r2SCAN meta-GGA predicts that RuGa [Pnma] (on the lattice of AuGa) has a DOS near E_F (about ±0.2 eV) of 1.266 states/eV per atom.
PW91 gives monoclinic Ru-Cu-Al compound Ru₅Cu₂Al₃ [P2/m, no. 10] (at 5 GPa) a DOS near E_F (about ±0.2 eV) of 1.062 states/eV per atom.
DFT-LDA predicts that ReSnTe4 [P3m1] has a DOS near E_F (about ±0.2 eV) of 0.871 states/eV per atom.
WC predicts that fluorite-type LaH2 [Fm-3m] has a DOS near E_F (about ±0.2 eV) of 0.328 states/eV per atom and a mean Fermi speed of 4.957 10⁵ m/s.
PBE+D3(BJ) predicts that hexagonal ReHfS₂Se₂ [P6̄m2, no. 187] (+2.4% biaxial strain in the (0001) plane, other dimensions held) has a DOS near E_F (about ±0.2 eV) of 0.400 states/eV per atom.
DFT (PBE) predicts that tetragonal strontium zirconium ruthenium oxide Sr₂ZrRuO₆ [P4/mmm, no. 123] (at 10 GPa) (remark: doubtful) has a DOS near E_F (about ±0.2 eV) of 0.293 states/eV per atom and a spin polarization near the Fermi level of -19.35 %.
DFT (PBEsol) predicts that cubic cerium boride CeB₆ [Pm3̄m, no. 221] (remark: doubtful) has a DOS near E_F (about ±0.2 eV) of 0.750 states/eV per atom and a spin polarization near the Fermi level of 65.92 %.
DFT (PBEsol) predicts that tetragonal Na-Pb compound NaPb [P4/mmm, no. 123] has a DOS near E_F (about ±0.2 eV) of 0.456 states/eV per atom and a mean Fermi speed of 10.52 10⁵ m/s.
r2SCAN meta-GGA predicts that tetragonal lead silicide PbSi₃ [P4̄m2, no. 115] (on the lattice of SnSi3) has a DOS near E_F (about ±0.2 eV) of 0.038 states/eV per atom.
DFT (PBE) gives Ti2CdN2 [P4mm] (at 10 GPa) a DOS near E_F (about ±0.2 eV) of 0.430 states/eV per atom.
DFT (PBEsol) gives NbW2CN2 [P-6m2] (-2.4% biaxial strain in the (0001) plane, other dimensions held) a DOS near E_F (about ±0.2 eV) of 0.275 states/eV per atom, an energy relative to the unstrained structure of 36.26 meV/atom and a direction-averaged in-plane stress σ_ip (positive for tension) of -24.55 GPa.
r2SCAN meta-GGA gives Li2ScTa [Pmm2] (+1.5% uniaxial strain along [100]) (remark: doubtful: the average over energy may be far from the value at the Fermi level itself, and can even change the other way) a DOS near E_F (about ±0.2 eV) of 0.683 states/eV per atom.
DFT (PBEsol) predicts that rhombohedral sodium vanadium sulfide NaVS₂ [R3m, no. 160] has a DOS near E_F (about ±0.2 eV) of 1.047 states/eV per atom, a mean Fermi speed of 0.839 10⁵ m/s, a spin polarization near the Fermi level of 98.76 % and a largest on-site spin moment of 1.802 Bohr magnetons.
DFT (PBEsol) gives L12 Fe3Al [Pm-3m] a DOS near E_F (about ±0.2 eV) of 0.588 states/eV per atom, a mean Fermi speed of 2.708 10⁵ m/s, a spin polarization near the Fermi level of -16.15 % and a largest on-site spin moment of 2.261 Bohr magnetons. Experimentally, Fe3Al (D03, Fm-3m) has an ordered moment of 2.14 μB (for Fe, the other Fe site, not Fe1).
DFT (PBEsol) gives tetragonal hafnium tin selenide HfSnSe₄ [P4̄m2, no. 115] a DOS near E_F (about ±0.2 eV) of 0.203 states/eV per atom.
r2SCAN meta-GGA predicts that hexagonal vanadium rhenium selenide VReSe₄ [P6̄m2, no. 187] has a DOS near E_F (about ±0.2 eV) of 0.547 states/eV per atom, a spin polarization near the Fermi level of 6.64 % and a largest on-site spin moment of 0.854 Bohr magnetons.